First-principles data

Crystal, Space group, Method, Result
silver copper tin fluoride AgCuSnF6, P-31c, r2SCAN meta-GGA, principal EFG component V_zz at the Ag site 1.11 ×10²¹ V/m²; EFG asymmetry (Ag) 0.00; principal EFG component V_zz at the Cu site 1.84 ×10²¹ V/m²; EFG asymmetry (Cu) 0.00; abs(C_Q) for Cu 9.81 MHz; highest pure quadrupole resonance frequency of copper 4.90 MHz
gallium tantalum niobium sulfide Ga2TaNb2S6, R32, r2SCAN+rVV10, principal EFG component V_zz at the S site 2.69 ×10²¹ V/m²; EFG asymmetry (S) 0.59; abs(C_Q) for S 4.52 MHz; highest pure quadrupole resonance frequency of sulfur 2.39 MHz
lanthanum cobalt boride LaCo2B2, I4/mmm, r2SCAN meta-GGA, principal EFG component V_zz at the La site -24.3 ×10²¹ V/m²; EFG asymmetry (La) 0.00; abs(C_Q) for La 121 MHz; highest pure quadrupole resonance frequency of lanthanum 25.9 MHz; principal EFG component V_zz at the Co site 1.78 ×10²¹ V/m²; EFG asymmetry (Co) 0.00
Fr3Br2Cl, P-3m1, r2SCAN+rVV10, principal EFG component V_zz at the Br site 0.35 ×10²¹ V/m²; EFG asymmetry (Br) 0.00; abs(C_Q) for Br 2.61 MHz; highest pure quadrupole resonance frequency of bromine 1.30 MHz; principal EFG component V_zz at the Cl site -0.24 ×10²¹ V/m²; EFG asymmetry (Cl) 0.00